At the one-shot HSE06 on r2SCAN+rVV10 orbitals and geometries level, a substrate-free ZrO2 film with a thickness of 5 cation layers, cut parallel to the (101) plane of the polar Pca21 crystal (polar axis [001], no adsorbates, faces labeled by the initial (as-cut) polarization direction) (remark: not checked against measurements) shows a bulk energy of the parent phase with respect to monoclinic P21/c bulk of 62.4 meV per cation.

At the HSE06 on r2SCAN+rVV10 geometries level, a free-standing (112) film of 4 cation layers cut from tetragonal (P42/nmc) Hf0.5Zr0.5O2 (indexed on a 3.6 × 3.6 × 5.2 Å cell, Hf and Zr in alternate planes, bare) (remark: not checked against measurements) shows a bulk energy of the parent phase with respect to monoclinic P21/c bulk of 124.8 meV per cation.

At the r2SCAN on r2SCAN+rVV10 geometries level, a suspended 7-cation-layer-thick membrane cut parallel to the (100) plane of polar orthorhombic HfO2 (Pmn2_1) (Miller indices referred to a 3.4 × 5.1 × 3.8 Å cell, clean surface) (remark: not checked against measurements) shows a bulk energy of the parent phase with respect to monoclinic P21/c bulk of 125.0 meV per cation.